| Crystal | Symmetry | Method | Calculated band gap Eg [eV] |
|---|---|---|---|
| ClHSc | R-3m | DFT-HSE06 | 0.00 |
| NiGaAs | F-43m | DFT-HSE06 | 0.00 |